DFT results

Formula  Symmetry  System  Method  Work function φ [eV]  experiment
Ni2ZrSc2  C2/m  (001) surface  DFT-r2SCAN  3.44  -
Pt2As  P6_3/mmc  (11-21) surface  DFT-r2SCAN  5.15  -
Pd5Rh  P-3m1  (01-11) surface  DFT-r2SCAN  5.02  -
Tc2V2Ti  I4/mmm  (100) surface  DFT-r2SCAN  3.96  -
SnTiRh2  I4/mmm  (112) surface  DFT-r2SCAN  4.28  -
IrCuTe4  P2_1/c  (001) surface  r2SCAN+rVV10  4.71  -
ZnCuMg  Imma  (013) surface  DFT-r2SCAN  4.12  -
Al4CuCoNa2Si2  I4/mmm  (001) surface  DFT-r2SCAN  2.58  -
fluorite-type nickel disilicide  -  (311) surface, nonmagnetic calculation  DFT-r2SCAN  4.98  NiSi2 (Fm-3m): work function 5.03 eV
TiZr4Ge3  I4/mcm  (411) surface  DFT-r2SCAN  3.69  -
TaWB2  P21/m  (210) surface  DFT-r2SCAN  4.47  -
LuLa4ON4  C2/m  (31-2) surface  r2SCAN+rVV10  1.84  -
Bi3Zr5  P6_3/mcm  (11-22) surface  r2SCAN+rVV10  3.70  -
Zr9C6As4  C2/m  (001) surface  DFT-r2SCAN  5.45  -
V3O  C2/m  (201) surface  DFT-r2SCAN  3.90  -
CoFeZr  Imma  (110) surface  DFT-r2SCAN  3.79  -
LaCu3As2  P-3m1  (01-12) surface  DFT-r2SCAN  3.91  -
Al2FeSi  P6_3/mmc  (10-11) surface, nonmagnetic calculation  DFT-r2SCAN  4.04  -
CoFe5Ge6  P2/m  (101) surface  DFT-r2SCAN  4.51  -
B20 ruthenium monosilicide  -  (100) surface  DFT-r2SCAN  4.61  -
TaUC2  Pnma  (012) surface  DFT-r2SCAN  2.86  -
Nb8O  Fmmm  (102) surface  DFT-r2SCAN  4.39  -
Sc2NiGa2  Amm2  (100) surface, no spin  DFT-r2SCAN  2.77  -
AlZnCuPt4Li  P4/mmm  (111) surface  DFT-PBEsol  4.44  -
Re4Cr4Mo4Si23  C2  (401) surface, nonmagnetic calculation  DFT-r2SCAN  4.51  -
ε1-copper germanide  Pmmn  (010) surface  DFT-r2SCAN  4.83  Cu3Ge (ε1 (orthorhombic), Pmmn): work function 4.47 eV (film, epitaxial on c-plane sapphire, twinned, average over surface, KPFM)
PaTc3B2  P6/mmm  (11-20) surface  DFT-r2SCAN  3.88  -
Al2Ni8Si  P4/mmm  (102) surface  DFT-r2SCAN  4.42  -
V3NaN4  P-3m1  (01-12) surface  DFT-r2SCAN  4.06  -
La3NiBi  Pnma  (101) surface, no spin  DFT-r2SCAN  2.61  -
Al4OsFe  I4_1/amd  (001) surface, nonmagnetic calculation  DFT-r2SCAN  2.90  -
Al5Rh3NiO  P-4m2  (001) surface  DFT-r2SCAN  8.72  -